Computed values

Q: What does HSE03 give for a (11-20) slab of InGa2BAs4 [#160] (3.9 Å thick)?
A: The electron affinity is 3.5 eV.

Q: What does HISS+SOC give for the (101) surface of Sr2SbBr [I41/amd] (11.6 Å film)?
A: The calculated smallest direct gap is 1.945 eV.